Crystal  Symmetry  Method  Bulk modulus [GPa]
Li2V4O11  P-1, triclinic  r²SCAN+U+rVV10  26